Computed values

face-centered cubic Au, (001) surface plane, 6.1 Å thick film; RPBE; DOS near E$_{F}$ (about ±0.2 eV) 0.304 states/eV per atom